DFT results

r²SCAN run on corundum-type Mg4Nb2O9 finished: principal EFG component Vzz at the Nb site = 6.32 ×10²¹ V/m², ηQ(Nb) = 0.00, unsigned quadrupole coupling constant (QCC) of Nb = 48.9 MHz, highest NQR transition frequency for Nb = 8.15 MHz